Simulation summary

Within LC-ωPBE-D3(BJ)/SMD//B3LYP-D4 with no outer waters, the aqueous conversion of [Fe(NH3)3(H2O)3]³⁺ (octahedral, sextet) to [Fe(NH3)3(H2O)4]³⁺ (capped octahedral, sextet) (stoichiometry completed with H₂O(l)) (remark: not checked against measurements) is found to have a standard Gibbs free energy change at 25 °C of 50.0 kJ/mol.
Within PBE0-D3(BJ)/SMD//B3LYP-D4 with no outer waters, the aqueous conversion of [Cu(C4H4NO2)(H2O)] (linear, singlet, ligand bound by 1 amide N) to [Cu(C4H4NO2)(H2O)2] (T-shaped, singlet, ligand bound by 1 amide N) (balanced by liquid water; ligand, in any protonation state: succinimidate) (remark: not checked against measurements) is found to have a standard Gibbs free energy change at 25 °C of 4.0 kJ/mol.
the aqueous conversion of [NiCl3(OH)(H2O)]²⁻ (distorted trigonal bipyramidal, triplet) to [NiCl3(OH)]²⁻ (tetrahedral, triplet) (stoichiometry completed with H₂O(l)) was studied in PBE0-D3(BJ)/SMD//B3LYP-D4 with no outer waters (remark: not checked against measurements; a species may have a lower form), where its standard Gibbs free energy change at 25 °C equals -17.4 kJ/mol.
Within LC-ωPBE-D3(BJ)/SMD//B3LYP-D4 with no outer waters, the aqueous conversion of [Pb(C2H4NO2)(H2O)3]⁺ (roughly square pyramidal, singlet, ligand bound by 1 amine N and 1 carboxyl O) to [Pb(C2H4NO2)(H2O)]⁺ (trigonal pyramidal, singlet, ligand bound by 1 amine N and 1 carboxyl O) (balanced by liquid water; ligand, in any protonation state: glycinate) (remark: not checked against measurements) is found to have a standard Gibbs free energy change at 25 °C of -13.6 kJ/mol.
the aqueous conversion of [Ni(H2O)6]³⁺ (octahedral, doublet) to [Ni(H2O)6]³⁺ (octahedral, quartet) was studied in ωB97M-V/SMD//B3LYP-D4 with no outer waters (remark: not checked against measurements), where its standard Gibbs free energy change at 25 °C equals 32.8 kJ/mol.
the aqueous conversion of [Zn(C2H7NO)(H2O)4]²⁺ (octahedral, singlet, ligand bound by 1 alcohol OH and 1 amine N, protonated at coordinated alcohol O) to [Zn(C2H7NO)(H2O)5]²⁺ (octahedral, singlet, ligand bound by 1 amine N, protonated at alcohol O) (balanced by liquid water; ligand, in any protonation state: ethanolamine) was studied in PBE0-D3(BJ)/SMD//B3LYP-D4 with no outer waters (remark: not checked against measurements), where its standard Gibbs free energy change at 25 °C equals 18.5 kJ/mol.
Within LC-ωPBE-D3(BJ)/SMD//B3LYP-D4 with no outer waters, the aqueous conversion of [Ni(H3SiO4)2(H2O)4] (octahedral, triplet, ligand bound by 1 O and 1 OH, protonated at O ×5 and coordinated O) to [Ni(H3SiO4)2(H2O)3] (octahedral, triplet, ligand bound by 2 O and 1 OH, protonated at O ×5 and coordinated O) (balanced by liquid water; ligand, in any protonation state: silicate) (remark: not checked against measurements) is found to have a standard Gibbs free energy change at 25 °C of 5.6 kJ/mol.
Within LC-ωPBE-D3(BJ)/SMD//B3LYP-D4 with no outer waters, the aqueous conversion of [Ni(OH)2(H2O)4] (octahedral, triplet) to [Ni(OH)2(H2O)3] (square pyramidal, triplet) (stoichiometry completed with H₂O(l)) (remark: not checked against measurements) is found to have a standard Gibbs free energy change at 25 °C of -5.7 kJ/mol.
Within ωB97M-V/SMD//B3LYP-D4 with no outer waters, the aqueous conversion of [NiF2(OH)(H2O)3]⁻ (distorted octahedral, triplet) to [NiF2(OH)(H2O)2]⁻ (square pyramidal, triplet) (stoichiometry completed with H₂O(l)) (remark: not checked against measurements) is found to have a standard Gibbs free energy change at 25 °C of 0.5 kJ/mol.
Within PBE0-D3(BJ)/SMD//B3LYP-D4 with no outer waters, the aqueous conversion of [Mn(C3H2O4)(H2O)4] (octahedral, sextet, ligand bound by 2 carboxyl O) to [Mn(C3H2O4)(H2O)3] (trigonal bipyramidal, sextet, ligand bound by 2 carboxyl O) (balanced by liquid water; ligand, in any protonation state: malonate) (remark: not checked against measurements) is found to have a standard Gibbs free energy change at 25 °C of 4.2 kJ/mol.
Within LC-ωPBE-D3(BJ)/SMD//B3LYP-D4 with no outer waters, the aqueous conversion of [Ta(H2PO4)2(OH)3(H2O)] (octahedral, singlet, ligand bound by 2 phosphoryl O, protonated at phosphoryl O ×4) to [Ta(H2PO4)2(OH)3] (octahedral, singlet, ligand bound by 3 phosphoryl O, protonated at phosphoryl O ×4) (balanced by liquid water; ligand, in any protonation state: phosphate) (remark: not checked against measurements) is found to have a standard Gibbs free energy change at 25 °C of 20.4 kJ/mol.
the aqueous conversion of [TiO(C4H6O6)(H2O)4]²⁺ (distorted octahedral, singlet, ligand bound by 1 carboxyl O, protonated at alcohol O ×2 and carboxyl O ×2) to [TiO(C4H6O6)(H2O)3]²⁺ (octahedral, singlet, ligand bound by 1 alcohol OH and 1 carboxyl O, protonated at alcohol O, carboxyl O ×2 and coordinated alcohol O) (balanced by liquid water; ligand, in any protonation state: L-tartrate) was studied in ωB97M-V/SMD//B3LYP-D4 with no outer waters (remark: not checked against measurements), where its standard Gibbs free energy change at 25 °C equals -2.7 kJ/mol.
Within PBE0-D3(BJ)/SMD//B3LYP-D4 with no outer waters, the aqueous conversion of [Cd(NO3)2(H2O)4] (pentagonal bipyramidal, singlet, ligand bound by 3 O) to [Cd(NO3)2(H2O)2] (octahedral, singlet, ligand bound by 4 O) (balanced by liquid water; ligand, in any protonation state: nitrate) (remark: not checked against measurements) is found to have a standard Gibbs free energy change at 25 °C of 5.0 kJ/mol.
Within ωB97M-V/SMD//B3LYP-D4 with 12 explicit outer waters and a learned potential's vibrations, the aqueous conversion of [Ni(C3H5O3)(H2O)4]⁺ (octahedral, triplet, ligand bound by 1 alcohol OH and 1 carboxyl O, protonated at coordinated alcohol O) to [Ni(C3H5O3)(H2O)5]⁺ (octahedral, triplet, ligand bound by 1 carboxyl O, protonated at alcohol O) (balanced by liquid water; ligand, in any protonation state: L-lactate) (remark: not checked against measurements; unsure by about 10 kJ/mol) is found to have a standard Gibbs free energy change at 25 °C of 21.0 kJ/mol.
the aqueous conversion of [MoO2(OH)(H2O)3]⁺ (distorted octahedral, singlet) to [MoO2(OH)(H2O)2]⁺ (trigonal bipyramidal, singlet) (stoichiometry completed with H₂O(l)) was studied in r2SCAN-D4/SMD//B3LYP-D4 with no outer waters (remark: not checked against measurements), where its standard Gibbs free energy change at 25 °C equals 23.8 kJ/mol.
the aqueous conversion of [Hg(NH3)3(H2O)2]²⁺ (trigonal bipyramidal, singlet) to [Hg(NH3)3]²⁺ (T-shaped, singlet) (stoichiometry completed with H₂O(l)) was studied in LC-ωPBE-D3(BJ)/SMD//B3LYP-D4 with no outer waters (remark: not checked against measurements), where its standard Gibbs free energy change at 25 °C equals -10.6 kJ/mol.
the aqueous conversion of [Ni(C2O4)(OH)(H2O)3]⁻ (octahedral, triplet, ligand bound by 2 carboxyl O) to [Ni(C2O4)(OH)(H2O)4]⁻ (octahedral, triplet, ligand bound by 1 carboxyl O) (balanced by liquid water; ligand, in any protonation state: oxalate) was studied in LC-ωPBE-D3(BJ)/SMD//B3LYP-D4 with no outer waters (remark: not checked against measurements), where its standard Gibbs free energy change at 25 °C equals 43.0 kJ/mol.
Within r2SCAN-D4/SMD//B3LYP-D4 with no outer waters, the aqueous conversion of [InF2(OH)(H2O)3] (octahedral, singlet) to [InF2(OH)(H2O)2] (trigonal bipyramidal, singlet) (balanced by liquid water) (remark: not checked against measurements) is found to have a standard Gibbs free energy change at 25 °C of 13.6 kJ/mol.
the aqueous conversion of [Ag(C6H5N3)(H2O)3]⁺ (roughly tetrahedral, singlet, ligand bound by 1 ring N, protonated at ring N) to [Ag(C6H5N3)(H2O)]⁺ (linear, singlet, ligand bound by 1 ring N, protonated at ring N) (balanced by liquid water; ligand, in any protonation state: benzotriazole) was studied in r2SCAN-D4/SMD//B3LYP-D4 with no outer waters (remark: not checked against measurements; a structure keeps a stray imaginary mode), where its standard Gibbs free energy change at 25 °C equals -24.3 kJ/mol.
the aqueous conversion of [TiO(C2H4O2)(H2O)4]²⁺ (octahedral, singlet, ligand bound by 1 carboxyl O, protonated at carboxyl O) to [TiO(C2H4O2)(H2O)5]²⁺ (pentagonal bipyramidal, singlet, ligand bound by 1 carboxyl O, protonated at carboxyl O) (balanced by liquid water; ligand, in any protonation state: acetate) was studied in ωB97M-V/SMD//B3LYP-D4 with 12 explicit outer waters and a learned potential's vibrations (remark: not checked against measurements; unsure by about 10 kJ/mol), where its standard Gibbs free energy change at 25 °C equals 28.0 kJ/mol.
Within PBE0-D3(BJ)/SMD//B3LYP-D4 with no outer waters, the aqueous conversion of [VO(C2H5NO2)(OH)2(H2O)2]⁺ (distorted octahedral, singlet, ligand bound by 1 carboxyl O, protonated at amine N) to [VO(C2H5NO2)(OH)2]⁺ (tetrahedral, singlet, ligand bound by 1 carboxyl O, protonated at amine N) (balanced by liquid water; ligand, in any protonation state: glycinate) (remark: not checked against measurements) is found to have a standard Gibbs free energy change at 25 °C of -15.7 kJ/mol.
the aqueous conversion of [Zn(C6H5O7)(H2O)3]⁻ (octahedral, singlet, ligand bound by 1 alcohol OH and 2 carboxyl O, protonated at coordinated alcohol O) to [Zn(C6H5O7)(H2O)4]⁻ (octahedral, singlet, ligand bound by 1 alcohol OH and 1 carboxyl O, protonated at coordinated alcohol O) (balanced by liquid water; ligand, in any protonation state: citrate) was studied in r2SCAN-D4/SMD//B3LYP-D4 with no outer waters (remark: not checked against measurements), where its standard Gibbs free energy change at 25 °C equals 17.0 kJ/mol.
the aqueous conversion of [Cu(C6H15NO3)(H2O)]⁺ (roughly tetrahedral, singlet, ligand bound by 2 alcohol OH and 1 amine N, protonated at alcohol O and coordinated alcohol O ×2) to [Cu(C6H15NO3)]⁺ (tetrahedral, singlet, ligand bound by 3 alcohol OH and 1 amine N, protonated at coordinated alcohol O ×3) (balanced by liquid water; ligand, in any protonation state: triethanolamine) was studied in LC-ωPBE-D3(BJ)/SMD//B3LYP-D4 with no outer waters (remark: not checked against measurements), where its standard Gibbs free energy change at 25 °C equals 13.3 kJ/mol.
the aqueous conversion of [YF3(H2O)4] (capped octahedral, singlet) to [YF3(H2O)3] (octahedral, singlet) (stoichiometry completed with H₂O(l)) was studied in PBE0-D3(BJ)/SMD//B3LYP-D4 with no outer waters (remark: not checked against measurements), where its standard Gibbs free energy change at 25 °C equals -7.8 kJ/mol.